Calculated properties

We ran r2SCAN on Pt2NiPdO8 (#2) (remark: doubtful) and found that its CBM effective mass is 1.89 m_0.